SevenNet-0 (machine-learned potential) predicts that In3Ga2As2Bi3 in R3m has an elastic constant C44 of 10.93 GPa, a Poisson's ratio (Voigt–Reuss–Hill average) of 0.358, an isotropic aggregate VP of 2.793 km/s, a polycrystalline transverse sound velocity of 1.313 km/s and an elastic Debye temperature θD of 137.1 K.
RPA@r2SCAN predicts that ZrGe2O6 in P-31m has an E_form of -2.46 eV atom⁻¹.